Calculated properties

Within LDA, the (010) Pb4SnSTe4 surface (Cm, no. 8) (t_film = 4.6 Å) is found to have an electron affinity of 3.95 eV. The (001) surface of ScSbO4 (P21/c) (5.3 Å film) was studied in LDA, where its electron affinity equals 4.88 eV. Within r2SCAN, the (001) surface of Pb2SO4F2 (C2/c) (8.2 Å film) is found to have an electron affinity of 1.80 eV. Within PBEsol, the (001) KNaZnO2 surface (C2/c, no. 15) (t_film = 8.9 Å) is found to have an electron affinity of 1.97 eV. Within SCAN+rVV10, the (10-10) surface of KCrS2 (P-3m1) (6.2 Å film) is found to have an electron affinity of 3.79 eV. Within HSE12s, the (010) surface of In2B2PAs3 (Cm) (7.5 Å film) is found to have an electron affinity of 3.86 eV. the (010) ordered Rb0.5K0.5C surface (Pnma, no. 62) (t_film = 14.3 Å) was studied in HISS, where its electron affinity equals 0.64 eV. the (010) Ag2TeS2Se surface (Cmc2_1, no. 36) (t_film = 4.2 Å) was studied in HISS, where its electron affinity equals 3.61 eV.